First-principles data

crystal	space group	method	remark	maximum zone-center phonon frequency (no LO-TO splitting) [1/cm]
ScZnGe	P6̄2m	PET-OMat-S (machine-learned potential)	without LO-TO splitting	228